{"formula": "D022 MoAl₃", "case": "+1.6% uniaxial strain along [110], other dimensions held", "xc": "SevenNet-l3i5 (machine-learned potential)", "energy relative to the unstrained cell [meV/atom]": 2.407, "uniaxial stress, positive in tension [GPa]": 3.066}
{"formula": "Ga₃AlP₄", "sg": "R3m, rhombohedral", "case": "+6.75% shear strain between [1-100] and [11-20]", "xc": "DFT (PBEsol)", "energy relative to the unstrained cell [meV/atom]": 15.97, "shear stress [GPa]": 3.744}
{"formula": "AuCuMn₂Sb₂", "sg": "Cm, monoclinic", "case": "-0.5% uniaxial strain along [001]", "xc": "MACE-MPA-0 (machine-learned potential)", "energy relative to the unstrained cell [meV/atom]": 0.083, "uniaxial stress, positive in tension [GPa]": -0.257}
{"formula": "YVAs₂", "sg": "P4/mmm, tetragonal", "case": "-3% biaxial strain in the (001) plane", "xc": "MACE-MPA-0 (machine-learned potential)", "energy relative to the unstrained cell [meV/atom]": 26.11, "mean in-plane stress, positive in tension [GPa]": -7.238}
{"formula": "In4Ga2P5As", "sg": "Pm", "case": "+2% biaxial strain in the (100) plane", "xc": "PET-OMAD-S (machine-learned potential)", "energy relative to the unstrained cell [meV/atom]": 5.079, "mean in-plane stress, positive in tension [GPa]": 1.683}
{"formula": "ZrSe2", "sg": "P-3m1", "case": "+1% uniaxial strain along [1-100]", "xc": "MACE-MPA-0+D3(BJ) (machine-learned potential)", "energy relative to the unstrained cell [meV/atom]": 0.781, "uniaxial stress, positive in tension [GPa]": 1.010}
{"formula": "NaH", "sg": "Fm-3m, cubic", "case": "-0.5% biaxial strain in the (001) plane", "xc": "DFT (PBEsol)", "energy relative to the unstrained cell [meV/atom]": 0.144, "mean in-plane stress, positive in tension [GPa]": -0.286}
{"formula": "AlB2-type YB₂", "sg": "P6/mmm, hexagonal", "case": "+2% biaxial strain in the (0001) plane, other dimensions held", "xc": "PET-MAD-S 1.6 (machine-learned potential)", "energy relative to the unstrained cell [meV/atom]": 10.87, "mean in-plane stress, positive in tension [GPa]": 6.916}